1. LiPbI3 [Pm-3m]: PBEsol hole eff. mass (directional harmonic avg.) 0.136 m₀
2. MgY2Te4 [P-6m2], +1% biaxial strain in the (0001) plane: revPBE hole eff. mass (directional harmonic avg.) 0.792 m₀, total energy per atom referenced to zero strain 1.300 meV per atom, average in-plane normal stress (+ tensile, − compressive) 0.510 GPa